{"formula": "CrW₄", "sg": "I4/m, tetragonal", "xc": "SevenNet-l3i5 (machine-learned potential)", "incompressibility [GPa]": 270}